HISS gives an As dangling bond (back-bonded to two Ga and one In) near the Al2O3/In0.5Ga0.5As(110) interface (1.0 Å inside In0.5Ga0.5As from its lower (110) interface with Al2O3 (interface 2)) (remark: one site in one model; shallow levels aren't counted) a stable charge with the Fermi level at the VBM of In0.5Ga0.5As of 0.00 e and a stable charge with the Fermi level at the CBM of In0.5Ga0.5As of -1 e.